formula & case & method & remark & result \\
\hline
bare Ru(0001) & reaction [C5H6O2]H* + Ta(NMe2)5 → [C5H6O2]Ta(NMe2)4* + HNMe2 (Ta(NMe2)5 = pentakis(dimethylamido)tantalum) at a full inhibitor layer of acetylacetone (enol) (bound by Hacac → C5H7O2* + ½ H2; 2.5 per nm²), 1.57 nm² cell & r2SCAN+rVV10 & not checked against measurements & ΔE, separated reactants → adsorbed products -1.17 eV; overall energy change of reaction from isolated reactants to isolated products -0.48 eV \\
the reaction HBr* + O* → OH* + Br* on Mo(321) & - & r2SCAN+rVV10//rev-vdW-DF2 & not checked against measurements & reaction energy E$_{rxn}$, non-interacting separate adsorbates -2.14 eV \\
elementary step AlH(CH$_{3}$)* + * → AlH* + CH$_{3}$* on Al-terminated Al$_{3}$Ta(110) & - & r2SCAN+rVV10//rev-vdW-DF2 & this method puts whole depositions too far uphill & reaction energy E$_{rxn}$, non-interacting separate adsorbates 0.95 eV \\
a-SiO$_{2}$ slab with 4.1 surface OH per nm² & reaction O-[C4H12NSi]* + HfCp(OMe)3 → O-Hf(C5H5)(OMe)2* + [C4H12NSi]OMe (HfCp(OMe)3 = (cyclopentadienyl)trimethoxohafnium) at a full inhibitor layer of bis(dimethylamino)dimethylsilane (bound by SiMe2(NMe2)2 + H* → SiC4H12N* + C2H7N; 2.1 per nm²), 1.45 nm² cell & r2SCAN+rVV10 & not checked against measurements; one patch of a glass that a learned potential made; the slab has a lower form & ΔE, separated reactants → adsorbed products -0.02 eV \\
Si$_{0.5}$Ge$_{0.5}$(100)-2×1 with one H saturating the dangling bond of each dimer atom & etch step (*Ge)(*Si)SiH2 + H(g) → (*Ge)SiH3 + *Si• (H• breaking the Si-Si back bond; once the site has reacted with 1 H2), at a site with one Si that starts bonded to H at 1.49, H at 1.49, Si at 2.35 and Ge at 2.39 Å, whose 2.35 Å bond breaks, 1.22 nm² cell & rev-vdW-DF2//r2SCAN+rVV10 & not checked against measurements; one random arrangement of the alloy & reaction energy from separated reactants to product -1.20 eV \\
Me-amd* + CH$_{3}$CH$_{2}$OH* → HMe-amd* + CH$_{3}$CH$_{2}$O* on the Rh(111) surface & HMe-amd: N,N'-dimethylacetamidine, Me-amd: N,N'-dimethylacetamidinate & RPBE//rev-vdW-DF2 & not checked against measurements & reaction energy E$_{rxn}$, non-interacting separate adsorbates 0.33 eV \\
amorphous Si3N4 with 4.3 NH2 and 4.3 NH per nm², carrying the product of Mo(cht)(CO)3 → Mo(cht)(CO)2* + CO & reaction Mo(cht)(CO)2* + H2 → Mo(cht)(CO)2(H2) (which leaves the surface), 1.16 nm² cell & r2SCAN+rVV10 & not checked against measurements; its edge-sharing tetrahedra may be unusually reactive; one patch of a glass that a learned potential made; the slab has a lower form & ΔE, separated reactants → adsorbed products 0.50 eV; overall energy change of reaction from isolated reactants to isolated products 1.15 eV; desorption energy of the gaseous by-product 0.65 eV \\
the reaction SiH3OCH(CH3)2* → SiH2OCH(CH3)2* + H* on Si-terminated C49-TiSi2(021) (axes a < c < b) & - & optB88-vdW//rev-vdW-DF2 & not checked against measurements & reaction energy E$_{rxn}$, non-interacting separate adsorbates -0.88 eV \\
clean strained Si(001)-(2×1), ε$_{∥}$ = +1.5% & reaction P (second layer) + Si (top layer) → P (top layer) + Si (second layer) (direct exchange between the top two layers; the two bonded atoms swap places directly, with no adatom or vacancy to help), 2.44 nm² cell & r2SCAN+rVV10 & not checked against measurements; a bare dimer is flat rather than buckled in some state; on this stretched face a flat dimer may be lower & reaction energy ΔE -0.75 eV \\
a-Ta$_{2}$O$_{5}$ slab with 4.7 surface OH per nm² & reaction O-H* + Ru(tmm)(CO)3 → O-Ru(CO)3(tmm·H)* (Ru(tmm)(CO)3 = tricarbonyl(trimethylenemethane)ruthenium) at a full inhibitor layer of trimethoxy(propyl)silane (bound by Si(nPr)(OMe)3 + H* → SiC5H13O2* + CH4O; 1.6 per nm²), 1.27 nm² cell & r2SCAN+rVV10 & not checked against measurements; one patch of a glass that a learned potential made; the slab has a lower form & ΔE, separated reactants → adsorbed products -0.66 eV \\
the reaction CO2* → CO* + O* on Si-terminated tetragonal MoSi2(112) precovered with 7.3 O per nm² & 1.24 nm² cell & rev-vdW-DF2 & not checked against measurements; the surface itself rearranges; the layer rearranges into a lower form than its reference; the layer has a lower arrangement that the search missed; may include a further rebuilding of the surface & reaction energy E$_{rxn}$, non-interacting separate adsorbates -0.76 eV \\
decomposition of surface-bound CH$_{2}$NHCHC to surface-bound CHNHCHC and hydrogen adatom on Ni(111) & - & r2SCAN+rVV10//rev-vdW-DF2 & not checked against measurements & reaction energy E$_{rxn}$, non-interacting separate adsorbates -0.30 eV \\
elementary step SiI$_{3}$CH$_{3}$(ad) → CH$_{3}$(ad) + SiI$_{3}$(ad) on TiSi(210) terminated by Si atoms (axis order b < c < a) & - & r2SCAN+rVV10//rev-vdW-DF2 & not checked against measurements; an adsorbate has partly split & reaction energy E$_{rxn}$, non-interacting separate adsorbates 0.24 eV \\
the reaction CH2C(O)CH2O* → CH2C(O)CHO* + H* on Cu(111) & - & rev-vdW-DF2 & not checked against measurements & reaction energy E$_{rxn}$, non-interacting separate adsorbates 0.40 eV \\
the reaction SiI3OC(CH3)(CHC(CH3)(O))* → SiI2OC(CH3)(CHC(CH3)(O))* + I* on Ru/Si-terminated CsCl-type RuSi(110) & - & rev-vdW-DF2 & not checked against measurements; a lower, chelated state may have been missed & reaction energy E$_{rxn}$, non-interacting separate adsorbates -1.85 eV \\
bare W(110) & reaction [C4H7O]* + Mo(PhEt)2 → [C4H7O]Mo(PhEt)* + PhEt (Mo(PhEt)2 = bis(ethylbenzene)molybdenum) at a full inhibitor layer of butanal (bound by butanal → C4H7O* + ½ H2; 4.0 per nm²), 1.48 nm² cell & r2SCAN+rVV10 & not checked against measurements; the separated products may be too high & overall energy change of reaction from isolated reactants to isolated products 1.26 eV \\